Calculated properties

crystal; functional; remark; band offset VBM(film) − VBM(substrate) [eV]; band offset CBM(film) − CBM(substrate) [eV]
Pm-3m SrZrO3(110) on Cc Cu2SiS3(010); r2SCAN+rVV10 with HSE06 band edges; -; -2.51; -0.17
InGaAs2(001) [zincblende (100)] on a GaAs(100) substrate, coincidence cell 2; HSE06 hybrid DFT; not checked against measurements; 0.08; -0.67